First-principles data

water-solvated [CeF3(H2O)4] complex, distorted pentagonal bipyramidal, doublet / ωB97M-V/SMD//B3LYP-D4 with no outer waters / IAO charge on Ce 1.41 e / mean partial charge per fluorine ligand in the intrinsic atomic orbital basis -0.62 e / average IAO charge per water ligand 0.11 e / net atomic charge of the most positive H from IAO population analysis 0.426 e / integrated spin density on Ce 1.01